{"compound": "Rb2NaBiCl6", "space_group": "P4/mmm, No. 123", "system": "under biaxial strain of +2% in the (001) plane", "method": "PBE", "volume [Å³/atom]": 35}
{"compound": "MgCdZnO3", "space_group": "P3m1, No. 156", "method": "MACE-MPA-0 (machine-learned potential)", "volume [Å³/atom]": 14}
{"compound": "PtCu5", "space_group": "C2/m, No. 12", "system": "-0.5% axial strain in the [001] direction", "method": "r2SCAN", "lattice constant a [Å]": 10.80, "lattice constant b [Å]": 2.689, "lattice constant c [Å]": 5.204, "density [g/cm³]": 11.61, "mean distance to the nearest neighbour [Å]": 2.524, "shortest distance from Pt to its first shell of neighbours [Å]": 2.601}
{"compound": "Sn7Si", "space_group": "P-43m, No. 215", "method": "PBE", "bulk modulus [GPa]": 40}